Simulation summary

formula & symmetry & system & functional & remark & result \\
\hline
SrPt3P & I4mm & on the lattice of CaPt3P & r2SCAN+SOC & - & electronic DOS in a window of about ±0.2 eV centered on the Fermi energy 0.564 states/eV per atom \\
Sc$_{4}$SnO$_{2}$Se & P$\bar{6}$m2, #187 & - & HISS & - & electronic DOS in a window of about ±0.2 eV centered on the Fermi energy 0.313 states/eV per atom \\
Mn$_{2}$AlGe & I4mm, #107 & - & HSEsol & doubtful: the average over energy may be far from the value at the Fermi level itself, and can even change the other way & electronic DOS in a window of about ±0.2 eV centered on the Fermi energy 0.240 states/eV per atom \\
SrMgGa2 & R3m & - & HSEsol & - & electronic DOS in a window of about ±0.2 eV centered on the Fermi energy 0.403 states/eV per atom; mean carrier speed at the Fermi energy 5.437 10⁵ m/s \\
Pd$_{3}$In & Pm$\bar{3}$m, #221 & (111) biaxial strain, ε$_{∥}$ = +1.5%, ε$_{⊥}$ = 0 & r2SCAN+SOC & - & electronic DOS in a window of about ±0.2 eV centered on the Fermi energy 0.739 states/eV per atom; mean carrier speed at the Fermi energy 3.749 10⁵ m/s; E(ε) − E(0) 7.729 meV/atom; ⟨σ$_{∥}$⟩ (tension positive) 4.944 GPa \\
CaPt$_{5}$ & P6/mmm, #191 & keeping the CePt$_{5}$ lattice & WC & - & electronic DOS in a window of about ±0.2 eV centered on the Fermi energy 0.603 states/eV per atom \\
VPd2 & Immm & - & DFT (PBEsol) & - & electronic DOS in a window of about ±0.2 eV centered on the Fermi energy 0.815 states/eV per atom; mean carrier speed at the Fermi energy 4.068 10⁵ m/s; ħω_p (directional average) 5.472 eV; ρ × λ (directional average) 7.564 10⁻¹⁶ Ω m² \\
Hf$_{3}$Mo$_{2}$Pd & P4/mmm, #123 & keeping the Nb$_{3}$Mo$_{2}$Pd lattice & DFT (PBEsol) & - & electronic DOS in a window of about ±0.2 eV centered on the Fermi energy 0.836 states/eV per atom; ħω_p (directional average) 5.343 eV; ħω_p,ab 5.677 eV; free-carrier plasma energy in the c direction 4.601 eV; ρ × λ (directional average) 8.825 10⁻¹⁶ Ω m²; product of resistivity and electron mean free path in the ab plane 7.640 10⁻¹⁶ Ω m² \\
Y$_{2}$RuNiZn & Imm2, #44 & -2% (001) biaxial strain & DFT (PBEsol) & - & electronic DOS in a window of about ±0.2 eV centered on the Fermi energy 0.617 states/eV per atom; E(ε) − E(0) 7.593 meV/atom; ⟨σ$_{∥}$⟩ (tension positive) -3.470 GPa \\
W7Ru & C2/m & - & AM05 & - & electronic DOS in a window of about ±0.2 eV centered on the Fermi energy 0.748 states/eV per atom \\
ordered Ga$_{0.5}$In$_{0.5}$As$_{0.25}$Sb$_{0.75}$ & R3m, #160 & - & HSE06 hybrid DFT & - & electronic DOS in a window of about ±0.2 eV centered on the Fermi energy 0.037 states/eV per atom \\
CaAuLi & Imm2, #44 & - & OFR2 & - & electronic DOS in a window of about ±0.2 eV centered on the Fermi energy 0.475 states/eV per atom \\
TaNb$_{5}$C$_{3}$ & R3, #146 & - & DFT-LDA & - & electronic DOS in a window of about ±0.2 eV centered on the Fermi energy 0.404 states/eV per atom \\
ZrPt4Sn & F-43m & on the lattice of ZrNi4Sn & DFT (PBEsol) & - & electronic DOS in a window of about ±0.2 eV centered on the Fermi energy 0.294 states/eV per atom \\
AgCu & Pm$\bar{3}$m, #221 & - & AM05+SOC & - & electronic DOS in a window of about ±0.2 eV centered on the Fermi energy 0.293 states/eV per atom; mean carrier speed at the Fermi energy 12.30 10⁵ m/s \\
ordered Mg$_{0.6}$Zn$_{0.4}$ & P$\bar{3}$m1, #164 & - & mBEEF & - & electronic DOS in a window of about ±0.2 eV centered on the Fermi energy 0.224 states/eV per atom \\
SrRh$_{3}$Ga$_{2}$ & P6/mmm, #191 & - & DFT-LDA & doubtful & electronic DOS in a window of about ±0.2 eV centered on the Fermi energy 0.544 states/eV per atom \\
LaCo2Si & R-3m & - & HISS & - & electronic DOS in a window of about ±0.2 eV centered on the Fermi energy 0.370 states/eV per atom; mean carrier speed at the Fermi energy 4.824 10⁵ m/s; Hill shear modulus 42.17 GPa; Young's modulus E in the Hill approximation 113.3 GPa; C11 235.6 GPa; C12 68.71 GPa \\
SrPdAs & P6$_{3}$/mmc, #194 & - & r2SCAN+SOC & - & electronic DOS in a window of about ±0.2 eV centered on the Fermi energy 0.638 states/eV per atom \\
SrAu2Al3 & P6/mmm & - & optB88-vdW & - & electronic DOS in a window of about ±0.2 eV centered on the Fermi energy 0.335 states/eV per atom \\
TaNb2Pd3 & P4/mmm & - & PBEsol+SOC & - & electronic DOS in a window of about ±0.2 eV centered on the Fermi energy 0.807 states/eV per atom \\
Ga$_{5}$N$_{2}$Sb$_{3}$ & R3m, #160 & - & r2SCAN+D3(BJ) & - & electronic DOS in a window of about ±0.2 eV centered on the Fermi energy 0.160 states/eV per atom \\
PbRhCl6 & R-3m & - & DFT (PBEsol) & - & electronic DOS in a window of about ±0.2 eV centered on the Fermi energy 0.501 states/eV per atom; C11 3.02 GPa; C12 1.29 GPa; C13 3.67 GPa; C33 68.93 GPa; C44 2.42 GPa \\
molybdenum diarsenide (MoAs$_{2}$) & C2/m, #12 & +2.25% [001]/[010] shear strain & HISS & - & electronic DOS in a window of about ±0.2 eV centered on the Fermi energy 0.139 states/eV per atom; E(ε) − E(0) 1.733 meV/atom; shear stress τ 1.521 GPa \\
In3NAsSb & P3m1 & -0.5% uniaxial strain along [1-100] & r2SCAN meta-GGA & - & electronic DOS in a window of about ±0.2 eV centered on the Fermi energy 0.161 states/eV per atom; ρ × λ (directional average) 68.81 10⁻¹⁶ Ω m²; E(ε) − E(0) 0.082 meV/atom; stress along the uniaxial loading direction (positive for tension) -0.221 GPa \\
CoCN2 & P63/mmc & -3% biaxial strain in the (0001) plane & r2SCAN+rVV10 & - & electronic DOS in a window of about ±0.2 eV centered on the Fermi energy 0.317 states/eV per atom; E(ε) − E(0) 13.93 meV/atom; ⟨σ$_{∥}$⟩ (tension positive) -8.748 GPa \\
β-molybdenum monoboride & Cmcm, #63 & (100) biaxial strain, ε$_{∥}$ = +3.6%, ε$_{⊥}$ = 0 & revTPSS & - & electronic DOS in a window of about ±0.2 eV centered on the Fermi energy 0.495 states/eV per atom; mean carrier speed at the Fermi energy 5.496 10⁵ m/s; E(ε) − E(0) 58.60 meV/atom; ⟨σ$_{∥}$⟩ (tension positive) 23.59 GPa \\
inverse perovskite Sc$_{3}$InN & - & [110] axis strained by -3.6%, remaining dimensions unchanged & OFR2 & - & electronic DOS in a window of about ±0.2 eV centered on the Fermi energy 0.453 states/eV per atom; E(ε) − E(0) 18.12 meV/atom; stress along the uniaxial loading direction (positive for tension) -9.481 GPa \\
BaNi$_{2}$P$_{2}$ & I4/mmm, #139 & - & optPBE-vdW & - & electronic DOS in a window of about ±0.2 eV centered on the Fermi energy 0.752 states/eV per atom \\
TiMnTe4 & P-3m1 & at 1.5 GPa & HSE06 hybrid DFT & - & electronic DOS in a window of about ±0.2 eV centered on the Fermi energy 0.410 states/eV per atom; spin polarization near the Fermi level 71.50 %; maximum spin magnetic moment on a single atom 3.935 μ_B \\
Gd$_{2}$Rh$_{6}$BC & Fm$\bar{3}$m, #225 & - & LDA+U & - & electronic DOS in a window of about ±0.2 eV centered on the Fermi energy 0.533 states/eV per atom; spin polarization near the Fermi level 4.46 %; maximum spin magnetic moment on a single atom 6.897 μ_B \\
VAu & P4/nmm, #129 & keeping the TiAu lattice & LAK & - & electronic DOS in a window of about ±0.2 eV centered on the Fermi energy 0.794 states/eV per atom; spin polarization near the Fermi level 19.43 %; maximum spin magnetic moment on a single atom 1.127 μ_B \\